Simulation summary

## Th on Ir sites at the Σ9 (221)[1-10] STGB in fcc Ir, 76-site bicrystal (narrowest width 5.4 Å, GBs 13 Å apart) with one Th per 0.45 nm² of GB, stretched normal to the GB plane at 0 K with the lateral cell vectors frozen, strain defined with respect to the clean GB cell's length
r²SCAN results
remark: a rearranged structure's, as it gave way in part first, so it may depend much on the loading steps
most-elongated Ir-Ir bond distance at the stress peak: 5.86 Å
largest empty-sphere radius at the maximum stress, measured to nuclear centres: 2.7 Å
largest shear offset between neighbouring atoms at the highest stress: 2.6 Å